Calculated properties

Formula, Symmetry, Case, Theory, Remark, Result
Ge, Fd-3m, "S on Ge's site at the Lomer edge dislocation, Burgers vector 1/2⟨110⟩, line along ⟨110⟩, glide plane (001), core structure: 5/7 ring, one defect per 16.1 Å of line", dielectric-dependent r2SCAN hybrid on r2SCAN geometries, "the same calculation in r2SCAN missed its lab check in Si; may be much too strong, as the cell's other dislocations add to the shear; an electronic state is unsure; the crystal between the cell's cores is strongly sheared", "dislocation binding energy of the defect with charge +2, positive if attractive 1.03 eV"
reaction Pt(CH3)3(Cp)* → Pt(CH2)(CH3)2(Cp)* + H* on Si-terminated PtSi(011) (axes b < a < c) precovered with 5.7 Cl per nm², -, slab area 1.58 × 10⁻¹⁴ cm² per cell, r2SCAN+rVV10//rev-vdW-DF2, "the same calculation in rev-vdW-DF2 missed its lab check on clean surfaces' barriers; the surface itself rearranges; the layer rearranges into a higher form than its reference, and a lower one may exist; it binds differently on the clean surface", difference in gas-referenced transition-state energy between the covered and clean surfaces (covered − clean) 2.32 eV
"substrate-free GeO₂ film (tetragonal rutile, P42/mnm) with (100) orientation and 6 layers of cations", -, "double-sided adsorption, 5 H₂O per side per (2×2) cell of 51 Å²", r2SCAN+rVV10, not checked against measurements, "distance between cation planes 1 and 2, counting inward from the surface (average of top and bottom faces) 2.213 Å; distance between cation planes 2 and 3, counting inward from the surface (average of top and bottom faces) 2.200 Å; distance between cation planes 3 and 4, counting inward from the surface (average of top and bottom faces) 2.200 Å"
amorphous 1:1:2 indium-gallium-zinc oxide, -, "O atom (neighbours Ga at 1.82 Å (which has 4 O), Zn at 1.93 Å (5 O), In at 2.21 Å (6 O)), non-defective cell, melt-quench realization 6, spectrum broadened by 1 eV, photon energies calibrated using the experimental ZnO peak", r2SCAN with a full core hole, such values missed their lab check; a learned potential made the glass, "O K-edge absorption threshold (taken at a cross-section of 0.25 Mb) 531.84 eV; center of mass of the O K-edge XAS spectrum between 528 and 548 eV 538.30 eV; X-ray absorption peak energy Ep (O K edge, 1st of 2 peaks) 533.7 eV; O K-edge photoabsorption peak location (no. 2 of 2) 536.6 eV"
HfB₂, P6/mmm, "vacancy-mediated migration of Cr, on the Hf sublattice, in a pair with one Hf vacancy", r²SCAN, this method missed its lab check; may not be converged with the cell's size, activation energy of diffusion at a fixed vacancy concentration 5.49 eV
amorphous SiO2 with 4.1 F per nm², -, "etch step (*O)SiF3 + *Si-F → *O-*Si + SiF4(g) (SiF4 leaving, with a neighbour's F; once the site has reacted with 2 HF), at the Si that starts bonded to F at 1.56, F at 1.57, F at 1.57 and O at 1.60 Å, whose 1.60 Å bond breaks, 1.45 nm² cell", r2SCAN+rVV10, "not checked against measurements; one patch of a glass that a learned potential made; one site of one small amorphous model; the surface is metastable, as it has a lower form", reaction energy to the pre-desorption adsorbed state 2.15 eV
"molybdenum (110) with 0.5 monolayer of adsorbed oxygen in threefold hollow sites, forming a (2×1) superstructure", -, "one impact of a neutral 15 eV Ar atom, polar angle 0°, aim offset 0.1 Å from the middle of the largest open gap between the top atoms, incoming line 1.57 Å from Mo (0.1 Å below top) and 1.60 Å from Mo (0.1 Å below top), 0 K substrate, at the moment the projectile feels the largest force", r2SCAN+rVV10 on r2SCAN geometries, "not checked against measurements; one trajectory, not a mean", "E_pot − E_pot(slab at rest, projectile at ∞) 10.17 eV"
4H-SiC, P6₃mc, "O_C-N_C pair, hk configuration on the C sublattice, M = 1 μB (q = 0) and 0 μB (q = -1), metastable geometry in the 0 charge state", HSE, one charge is never the lowest (negative U); it has rearranged away from the named sites; one vibration describes it poorly; such values missed their lab check, "S (q = 0, from the q = -1 geometry) 16; ħω_eff, charge state q = 0, along the 0/-1 configuration coordinate 41 meV; ħω_eff, charge state q = -1, along the 0/-1 configuration coordinate 35 meV; PL band width W(0 K) for hole capture by the -1 state 0.32 eV"
gaseous Nb(OMe)3, -, name: trimethoxoniobium, binary-encounter-Bethe (BEB) theory on G0W0 levels//ωB97X-D3(BJ), not checked against measurements, electron collisional ionisation rate coefficient in a Maxwellian plasma with kT_e = 2 eV 2.6e-15 m³/s; electron collisional ionisation rate coefficient in a Maxwellian plasma with kT_e = 3 eV 1.1e-14 m³/s; electron collisional ionisation rate coefficient in a Maxwellian plasma with kT_e = 5 eV 4.3e-14 m³/s; electron collisional ionisation rate coefficient in a Maxwellian plasma with kT_e = 10 eV 1.7e-13 m³/s
amorphous oxide of In and Ga in the atomic ratio 1:5, -, "O atom (bonded to 3 Ga; to 2 Ga without the defect; 3.50 Å from the defect) at interstitial H (charge +1; as a hydroxyl; nearest metals Ga at 2.3 Å, Ga at 2.5 Å, Ga at 2.6 Å, Ga at 2.7 Å and Ga at 2.9 Å)", r²SCAN, "not checked against measurements; a learned potential made the glass; without the cell's charged background, about 0.2 eV higher per unit of positive charge; with the core hole its sign may differ", "initial-state O 1s binding energy relative to the average for oxygen in the defect-free film -0.20 eV; O 1s binding energy shift in the initial-state approximation, relative to the same atom without the defect 0.20 eV"
defect complex of Al_Ga and F near the interface of amorphous HfO₂ on amorphous InGaZnO₄, -, 1.0 Å into the a-InGaZnO₄ from interface 1, HISS, one site in one model; a metastable level in HSE06; the passivant doesn't stay bonded at the defect; includes a wider rearrangement of the stack; the same calculation in HSE06 missed its lab check, "ε(0/-1) − E_VBM, a-InGaZnO₄ 2.26 eV"
rutile TiO₂, -, "vanadium dopant on a Ti site, charge -1, spin 1, about D2h symmetry, nucleus: O with 2 Ti at 1.89 to 1.92 Å and 1 V at 2.01 Å, 2.01 Å from the atom with the most spin, mean of 4 alike", DD-PBE0 on HSE06 geometries, -, ¹⁷O A_iso 3.12 MHz; anisotropic ¹⁷O hyperfine coupling constant b (A∥ = a + 2b) -1.05 MHz; CQ(¹⁷O) 1.45 MHz; site spin magnetisation (Voronoi-cell integration) 0.018 electrons
C-type (bixbyite) Y₂O₃(111) without adsorbates, -, "O atom (in C5H7O2; bonded to C, and to 2 Y of the surface) of reacted acetylacetone (enol) (split into C5H7O2 (on Y) and H (on O)), θ = 0.52 nm⁻²", HSE06 ΔSCF on r2SCAN+rVV10 geometries, not checked against measurements; other products may be lower, O 1s binding energy shift relative to O bonded to C in gas-phase acetylacetone -0.64 eV
CH3CHI adsorbed on Ru(0001) precovered with 5.9 Cl per nm², -, 1.02 nm² cell, RPBE//rev-vdW-DF2, the same calculation in rev-vdW-DF2 missed its lab check on clean surfaces, "reaction energy to form it from the gases CH₄, HI and H₂ 2.49 eV; adsorption energy difference from the bare surface (positive if weaker) -0.84 eV"
amorphous In-Ga-Zn oxide (In:Ga:Zn = 2:1:3), -, "Zn atom (neighbours O at 1.88, 1.92, 2.10 and 2.11 Å; nearest metal Zn at 2.76 Å; 2.46 Å from the defect) at interstitial H (charge +1; as a hydroxyl; nearest metals Zn at 2.4 Å, Zn at 2.5 Å, Zn at 2.6 Å, Ga at 2.9 Å and Zn at 3.2 Å)", HSE06 on r2SCAN geometries, such values missed their lab check; a learned potential made the glass; includes a lasting rearrangement of the glass, C_Q(⁶⁷Zn) -35.0 MHz; quadrupolar asymmetry parameter ηQ 0.51
Si-centred dangling bond with mixed Si₂Ge back-bonding in HfO₂/SiO₂/Si₀.₅Ge₀.₅(001) strained to Si, -, "0.6 Å into the Si0.5Ge0.5 from interface 4, the lower (001) face of Si0.5Ge0.5 against SiO2, total charge +1, reaction: Si-H + H in a bond of the channel → bare Si + H2", HISS + transition-state theory with a kT/h prefactor, one path at one site in one model; the same calculation in HSE06 missed its lab check, "lg(kf/s⁻¹), ZPE-corrected, at 125 °C 3.0; lg(kf/s⁻¹), ZPE-corrected, at 400 °C 7.3; log10(k_reverse [s⁻¹]) at 125 °C, incl. ZPE 9.0; log10(k_reverse [s⁻¹]) at 400 °C, incl. ZPE 10.8"